{"formula": "Ga2Au2MgSr(10-10) slab", "sg": "#164", "case": "outermost layer a half-occupied layer of SrMg, subsurface AuGa", "xc": "r2SCAN", "tensile surface stress τ averaged over in-plane directions [N/m]": 0.7}
{"formula": "BaP8", "sg": "P-1", "case": "(010) surface, ending in P over BaP2", "xc": "r2SCAN", "tensile surface stress τ averaged over in-plane directions [N/m]": 0.7}
{"formula": "Ti2HfN(110) slab", "sg": "#65", "case": "outermost layer a half-occupied layer of Hf, subsurface Ti", "xc": "r2SCAN", "tensile surface stress τ averaged over in-plane directions [N/m]": 1.5}
{"formula": "CsSCN(001) slab", "sg": "#62", "case": "outermost layer S, subsurface Cs", "xc": "r2SCAN+rVV10", "tensile surface stress τ averaged over in-plane directions [N/m]": 0.0}
{"formula": "coloradoite (HgTe)", "case": "(110) facet, outermost layer HgTe, subsurface HgTe", "xc": "r2SCAN+rVV10", "tensile surface stress τ averaged over in-plane directions [N/m]": 0.4}
{"formula": "SnNiY(100) slab", "sg": "#62", "case": "outermost layer Y, subsurface NiSn", "xc": "r2SCAN", "tensile surface stress τ averaged over in-plane directions [N/m]": 1.2}
{"formula": "C28H28Br2Cd2N4O10(101) slab", "sg": "#2", "case": "outermost layer O, subsurface H", "xc": "r2SCAN+rVV10", "tensile surface stress τ averaged over in-plane directions [N/m]": 0.2}
{"formula": "V6Fe4Mn3O24(010) slab", "sg": "#2", "case": "outermost layer O (out of FeO3), subsurface FeO2 (out of FeO3) and V", "xc": "r2SCAN+U", "tensile surface stress τ averaged over in-plane directions [N/m]": 1.7}